Computed values

compound; case; functional; mean q_B(Sn) [e]; mean q_B(Hf) [e]; mean q_B(Zr) [e]; mean q_B(O) [e]
Hf0.5Zr0.5O2 + 6.25 at.% Sn (cation basis), orthorhombic Pbca, antipolar; in-plane cell vectors of the polar phase's (111) plane scaled by -2% biaxial strain, own orientation of lowest energy, one special quasi-random Hf15Zr15Sn2O64 cell; r2SCAN+rVV10; 2.62; 2.73; 2.69; -1.35